Computed values

## Ba3ZrHf2O9 (Cmmm)
MACE-MPA-0+D3(BJ) (machine-learned potential) results
bulk modulus B0: 162 GPa

## rock salt ZrN (Fm-3m)
LDA results
bulk modulus B0: 284 GPa
lab value: bulk modulus = 248 GPa